DFT results

Within LAK on r2SCAN geometries, a Ga atom (bonded to 4 O; 3.96 Å from the defect) at interstitial H (charge -1; as H on metal; nearest metals In at 1.7 Å, Ga at 2.7 Å, Zn at 3.0 Å, Zn at 3.3 Å and Ga at 3.5 Å) in a-InGaZnO4 at a low density of 5.24 g/cm³ (remark: such values missed their lab check; a learned potential made the glass; usually not the lowest form at this charge) is found to have a ⁷¹Ga quadrupolar coupling constant C_Q of 17.1 MHz.